DFT results

| Crystal | Case | Functional | Remark | E_a for desorption of the gaseous product (Arrhenius, 400 °C) [eV] | 400 °C desorption rate constant of the gaseous product, as log10(k/s⁻¹) |
|---|---|---|---|---|---|
| monoclinic HfO₂(-111) hydroxylated to 2.3 OH/nm² at terminal sites and 2.3 OH/nm² at bridging sites | reaction [C4H9S]* + MoO2Cl2 → Cl* + [C4H9S]MoO2Cl at a full inhibitor layer of butanethiol (bound by BuSH + OH* → C4H9S* + H2O; 3.8 per nm²), 1.31 nm² cell, gas at 10 Pa | transition-state theory on ωB97M-V//r2SCAN+rVV10 | not checked against measurements; in the adsorbed product the ligand only bridges to the surface; with estimated vibrations | 1.63 | 6.5 |